Simulation summary

thermal ALD of RuAl on Al-terminated RuAl(100) from Ru(acac)3, then Al(N(CH3)2)3, then H2, doses: 10 Pa for 2 s then 100 Pa for 10 s then 100 Pa for 10 s, with 5 s purges, acac: acetylacetonate by a mean-field microkinetic model on r²SCAN+rVV10//rev-vdW-DF2 (worse than guessing on published processes) (remark: this model missed its lab check; the model has no sink for the precursor's carbon, so any that stays limits growth; saturation is unsure, as dense layers rebuild the surface; self-limited growth, with solid C favoured; not yet steady) → net growth per cycle (GPC) of Al at 300 °C 0.62 atoms/nm², net growth per cycle (GPC) of Ru at 300 °C 0.52 atoms/nm²